First-principles data

Si0.5Ge0.5(100)(2×1) surface with one hydrogen atom bonded to each end of every dimer, C atom (in C6H18AlN3; bonded to 3 H and N; C-N 1.46 Å; one of 4 alike) of reacted Al(NMe2)3 (inserted into a surface Ge-Si bond), coverage 0.82 × 10¹⁴ cm⁻² by PBEsol ΔSCF on r2SCAN+rVV10 geometries (remark: its lab check passed, but had no case like this; one random arrangement of the alloy; other products may be lower) -> core-level C 1s binding energy (from the vacuum level of the adsorbate-free surface, calibrated to one measured line) 289.72 eV
the transition state of the gas-phase protolysis WO2(CH3O)Cl + CH3OH → WO2(CH3O)2 + HCl, singlet path by ωB97X-D3(BJ) -> magnitude of the imaginary frequency 589 cm-1, total Hirshfeld charge on the first reactant's atoms -0.11 e
α-cristobalite SiO2(101) with 4.9 single silanols per nm², band of the symmetric C-H stretch of CH3 bonded to N (one mode per cell) at the reacting site before the step O-Hf(NEtMe)(OH)2* + H2O → O-Hf(OH)3* + HNEtMe (earlier: Hf(NEtMe)4 binds at O-H and loses NEtMe as HNEtMe, then H2O replaces the grafted group's NEtMe with OH, releasing HNEtMe (twice)), 1.6 nm² cell by rev-vdW-DF2 -> mean length of the stretching bonds 1.108 Å
tetragonal BaTiO3 (space group P4mm), interstitial Ar by HSE06 (remark: the perfect host is probably unstable at 0 K; a lower state may be missing; the carriers may be the host's own; the host's gap is unsure; the guest may have taken a host atom's site; this method missed its lab check) -> transition level above valence band (+2/0) 2.27 eV, transition level below conduction band (+2/0) 1.08 eV
magnesia (MgO), defect pair of Na replacing Mg and N replacing O, lowest-energy configuration for each charge state by HSE06 (remark: not checked against measurements) -> transition level above valence band (+3/0) 0.79 eV, pressure coefficient of the transition level's height above the valence band (+3/0) -36 meV/GPa, pressure coefficient of the transition level's depth below the conduction band (+3/0) 100 meV/GPa
gaseous GaCl2(OSiH3), name: dichloro(siloxo)gallium by binary-encounter-Bethe (BEB) theory on G0W0 levels//ωB97X-D3(BJ) (remark: not checked against measurements) -> electron energy at the peak of the ionization cross section 74 eV
In-Ga-Zn oxide (amorphous, 1:3:6 metal atomic ratio), O atom (bonded to 1 Ga and 3 Zn; to 1 Ga and 2 Zn without the defect; 2.61 Å from the defect) at an O vacancy (charge +2; the missing O was bonded to 1 In and 3 Zn; nearest metals Zn at 2.2 Å, Zn at 2.2 Å, Zn at 2.3 Å, In at 2.4 Å and Zn at 3.0 Å) by HSE06 on r2SCAN geometries (remark: such values missed their lab check; a learned potential made the glass; includes a lasting rearrangement of the glass; the sign means little, as η is near 1) -> quadrupole coupling C_Q of ¹⁷O -3.99 MHz
antipolar orthorhombic (Pbca) HfO2 with Si on 6.25% of the cation sites and Ti on 6.25% of the cation sites, stress-free, one quasi-random Hf28Si2Ti2O64 cell by r2SCAN+rVV10 -> effective coordination number of Si 4.8, mean bond length of Si 1.766 Å, effective coordination number of Hf 6.7, mean bond length of Hf 2.127 Å, effective coordination number of Ti 6.0, mean bond length of Ti 2.016 Å